In6AlP7 (I-4m2) was studied in DFT-PBEsol (remark: doubtful), where its ε_∞ (isotropic average) equals 10.81, its lattice thermal conductivity (κ_xx + κ_yy + κ_zz)/3 at 300 K equals 29.39 W/mK, its phonon thermal conductivity perpendicular to the c-axis at 300 K equals 34.10 W/mK, its mean phonon thermal conductivity κ_ph at 300 K, excluding phonon-isotope scattering equals 29.52 W/mK and its mean long-wavelength refractive index equals 3.288.

Within DFT (LDA), tetragonal Cl2 H1 K1 (I4/mcm) is found to have an ε_∞ (isotropic average) of 2.612, a mean long-wavelength refractive index of 1.616 and a Δn (n_e − n_o) of -0.137.

Within DFT (LDA), orthorhombic Ba3 Cd1 O4 (Cmmm) is found to have an ε_∞ (isotropic average) of 4.767 and a mean long-wavelength refractive index of 2.183.

orthorhombic Al1 K1 S2 (Ama2) was studied in DFT-PBEsol, where its ε_∞ (isotropic average) equals 3.275 and its mean long-wavelength refractive index equals 1.810.

Within r²SCAN+D3(BJ), monoclinic Ge1 O6 Se2 (P2₁/c) is found to have an ε_∞ (isotropic average) of 3.382 and a mean long-wavelength refractive index of 1.839.

Within DFT (r2SCAN), MgSbSe2I (C2/m) is found to have an ε_∞ (isotropic average) of 7.747 and a mean long-wavelength refractive index of 2.783.

Within DFT-PBEsol, cubic tribarium silicate (P-43m) is found to have an ε_∞ (isotropic average) of 3.605, a mean long-wavelength refractive index of 1.899 and a Δn (n_e − n_o) of 0.000.

monoclinic ordered In₀.₅Ga₀.₅Se (Cc) was studied in r²SCAN+D4 (remark: doubtful), where its ε_∞ (isotropic average) equals 9.445 and its mean long-wavelength refractive index equals 3.073.